Simulation summary

With r²SCAN, we obtain for the (110) surface plane of Pt1 Si3 Th1 (I4mm, #107) a work function φ of 4.3 eV.
With r2SCAN+rVV10, we obtain for Al1 Sb1 (Pa-3, #205) an E_form of -0.1 eV atom⁻¹. Measurements on Al1 Sb1 (F-43m) find a formation enthalpy of -50.2 kJ/mol.
Calculations on Ga1 In1 Te4 Tl2 (P4_2/mcm, #132) with r2SCAN+rVV10 yield a bulk modulus K of 28 GPa.
With G0W0@r2SCAN, we obtain for Cd3 In1 (Pm-3m, #221) a G0W0 quasiparticle lifetime of electrons 2 eV above the Fermi level of 11.9 fs, a G0W0 electron inelastic mean free path at 2 eV of 19.1 nm, a G0W0 electron inelastic mean free path at 5 eV of 4.4 nm, a G0W0 hole lifetime at 2 eV of 12.9 fs and an inelastic scattering length of holes at 2 eV in the G0W0 approximation of 19.2 nm.
With r²SCAN, we obtain for Be1 F6 Ge1 (R-3, #148) a crystal density of 4.15 g/cm³, an energy relative to competing phases of 49 meV atom⁻¹ and an E_coh per atom of 4.48 eV atom⁻¹.
With r2SCAN+rVV10, we obtain for Ge1 S2 Sn1 (P2_1/c, #14) (temperature: 300) a lattice thermal conductivity along the c axis at 300 K (BTE, r2SCAN) of 2.46 W m⁻¹ K⁻¹.
Calculations on Ga2Se3 (C2/m) (temperature: 300) with r2SCAN+rVV10 yield a κL along the highest-κ direction at 300 K (r2SCAN, BTE) of 3.72 W m⁻¹ K⁻¹, a directionally averaged lattice thermal conductivity κl at 300 K for a monoisotopic composition (Peierls–Boltzmann equation, r2SCAN) of 2.62 W m⁻¹ K⁻¹, a r2SCAN BTE 4ph share of heat-carrying phonon scattering at T = 300 K of 10.5 %, a r2SCAN BTE mean free path Λ50 at 50% thermal conductivity accumulation at 300 K of 38.3 nm, a lattice thermal conductivity κa at 300 K from r2SCAN BTE calculations of 3.71 W m⁻¹ K⁻¹ and a lattice thermal conductivity along the b axis at 300 K (BTE, r2SCAN) of 3.31 W m⁻¹ K⁻¹. In the lab, Ga2Se3 (defect zinc blende, F-43m) shows a thermal conductivity of 0.51 W/(m K) (lattice part).
With r2SCAN+rVV10, we obtain for Na1 Sb1 (P2_1/c, #14) a crystal density of 4.14 g/cm³, an energy relative to competing phases of -30 meV atom⁻¹ and an E_coh per atom of 2.40 eV atom⁻¹. In experiments on it, the density is 4.03 g/cm³ (monoclinic, calculated from crystal structure).
With r²SCAN, we obtain for the (21-2) surface plane of Ba3 Ga3 N5 (P-1, #2) a surface energy per unit area of 0.7 J/m².
Calculations on Cd1 Pb1 (I4_1md, #109) with r2SCAN, from the optical spectrum yield a free-carrier plasma frequency ωp of 6.66 eV.
Calculations on C1 N2 O1 Y4 (R-3m, #166) with r²SCAN yield a net spin moment of 0.0 μB/atom.
Calculations on Cr4 Ge1 O18 Ti5 (P1, #1) with derived from displacements and Berry phases for the dielectric response (r2SCAN+U) yield a lowest polar transverse optical phonon frequency ωTO of 129 cm-1.